When LaCo3Cr4O12 (space group Im-3, cubic) (for T = 300 K) is calculated with r²SCAN+U, the frequency below which heat is carried in 100 nm grains (50%) is 106 cm-1 and the frequency below which heat is carried in 100 nm grains (90%) is 293 cm-1.

When CdIn4P4S (space group R3m, rhombohedral) (for T = 600 K) is calculated with r²SCAN+rVV10, the frequency below which heat is carried in 100 nm grains (50%) is 63 cm-1 and the frequency below which heat is carried in 100 nm grains (90%) is 118 cm-1.

We ran r²SCAN+U on Sr3Fe3TaSi2O14 (space group P321) (at 300 K) and found that its frequency below which heat is carried in 100 nm grains (50%) is 66 cm-1 and its frequency below which heat is carried in 100 nm grains (90%) is 317 cm-1.

When PrPS (space group Pnma) (at 300 K) is calculated with r2SCAN meta-GGA, the frequency below which heat is carried in 100 nm grains (50%) is 76 cm-1 and the frequency below which heat is carried in 100 nm grains (90%) is 154 cm-1.